DFT results

Ge2ZrSnS2Se6 (space group P1) was studied in r²SCAN+rVV10, where its calculated band gap equals 0.30 eV.
A substitutional Mn impurity at the Sn site (MnSn) in rock-salt stannous telluride (space group Fm3̄m, #225) (1-in-16 replacement) was studied in DFT (PBEsol), where its substitution energy E_sub equals 0.94 eV.
A neutral P vacancy (site 2 of 2) in Ga6P2AsSb3 (space group P1) (24-atom cell, from the pure elements) was studied in DFT (PBEsol), where its formation energy E_f equals 2.45 eV.
Within DFT-LDA, a (101̄0) slab of TiNbSi (space group P6̄2m, #189) (17.6 Å thick film) is found to have a work function of 4.38 eV.